Computed values

crystal, case, functional, remark, final-state component of the Zn 2p3/2 CLS (referenced to the substrate line) [eV]
"fluorinated wurtzite ZnO(0001), with 5.6 bridging F per nm²", "surface Zn atom (bonded to 3 O, and to O of the adsorbate; 1.2 Å below the adsorbate-free surface's top heavy atom; one of 2 alike) beside reacted acetic acid (split into C2H3O2 (on Zn) and H (on F)), 0.92 nm⁻² coverage", r2SCAN ΔSCF on r2SCAN+rVV10 geometries, "its lab check passed, but had no case like this; the slab has an unscreened polarization field; other products may be lower", 0.39